{"compound": "C", "space_group": "P63/mmc", "system": "graphitic structure, in tension along [2-1-10], other stresses relaxed", "method": "r2SCAN+rVV10", "shortest C-C distance (among the unstrained crystal's neighbours, at the highest stress) [Å]": 1.35, "longest C-C distance (among the unstrained crystal's neighbours, at the highest stress) [Å]": 1.75}